MACE-MPA-0 (machine-learned potential) predicts that YScNb2O8 (P1, No. 1) (-0.5% uniaxial strain along [010]) has an energy relative to the unstrained cell of 0.174 meV/atom and a uniaxial stress, positive in tension of -0.934 GPa. MACE-MPA-0 (machine-learned potential) gives NbReGe2Si2 (Cm) (-0.5% biaxial strain in the (001) plane) an energy relative to the unstrained cell of 0.743 meV/atom and a mean in-plane stress, positive in tension of -1.673 GPa.